When W3Ge2Si4 (Cm) (under an applied pressure of 2 GPa) is calculated with DFT (LDA), the D(E) averaged from about 0.2 eV below to about 0.2 eV above E_F is 0.127 states/eV per atom.
We ran LDA (VWN) on HfNb5N6 (P-6m2) (cell parameters taken from HfZr5N6) and found that its D(E) averaged from about 0.4 eV below to about 0.4 eV above E_F is 0.356 states/eV per atom.
When In3P2As (Cm) is calculated with MACE-MPA-0 (machine-learned potential) (remark: without LO-TO splitting), the top zone-centre optical mode is 317 cm⁻¹.
When Zr3O (R-3c) (+0.5% [0001] uniaxial strain) is calculated with DFT (PBE) (remark: doubtful), the D(E) averaged from about 0.2 eV below to about 0.2 eV above E_F is 0.443 states/eV per atom.